Calculated properties

According to r2SCAN+rVV10 + harmonic transition-state theory on rescaled r2SCAN geometries and vibrations, O migration by the interstitial mechanism in Mo2C (Pbcn) (in the fastest direction, along [001]) (remark: not checked against measurements; the lowest interstitial has a host atom off its site, which may take a high barrier to reach; in the undisturbed crystal it would dissolve less, bind to vacancies more strongly and perhaps move faster; most of the impurity would be trapped at vacancies, so a measured diffusivity would be lower; reaching this path from the most stable site may cost more) has a log10 of the diffusivity in m²/s (100 °C) of -17.7, a log10 of the diffusivity in m²/s (400 °C) of -12.8, a log10 of the diffusivity in m²/s (800 °C) of -10.6, an activation energy of diffusion (Arrhenius slope at 400 °C) of 0.79 eV and a log10 of the diffusion prefactor D0 in m²/s (400 °C) of -6.9.